First-principles data

[DD-RSH-CAM] α-diarsenic triselenide, H-on-Se substitution (H_Se), on the 4e site with 2 As neighbours at a mean 2.41 Å: H–As nearest-neighbour bond length for charge +1 = 1.52 Å, displacement of H from the lattice site in charge state +1 = 0.86 Å, H–As nearest-neighbour bond length for charge 0 = 1.53 Å, displacement of H from the lattice site in charge state 0 = 0.92 Å, H–As nearest-neighbour bond length for charge -1 = 1.53 Å, displacement of H from the lattice site in charge state -1 = 1.22 Å